Calculated properties

1. La2Ni2Au (Cmmm), -0.8% biaxial strain in the (001) plane: GAM density of states within about 0.2 eV of the Fermi energy 0.886 states/eV per atom, E(ε) − E(0) 1.364 meV/atom, ⟨σ_∥⟩ (tension positive) -0.669 GPa